Computed values

We ran hybrid DFT (HSE06) on cobalt aluminide in P6/mmm, no. 191 and found that its density of electronic states g(E) within roughly 0.2 eV on either side of the Fermi level is 0.275 states/eV per atom, its electron spin polarization in an energy window around E<sub>F</sub> is -27.19 % and its maximum spin magnetic moment on a single atom is 1.799 Bohr magnetons.
When NbZrSnSe6 in R3 is calculated with r2SCAN+rVV10, the frequency of the lowest Γ-point optical mode (negative values denote imaginary frequencies) is 47.26 cm⁻¹.
When SrNi<sub>2</sub>SiGe in Fmm2, no. 42 is calculated with optB86b-vdW, the calculated E<sub>gap</sub> is 0.00 eV.
We ran DFT (r2SCAN) on cesium potassium antimonide in Fm-3m, no. 225 and found that its atomic volume is 40.4 Å^3/atom.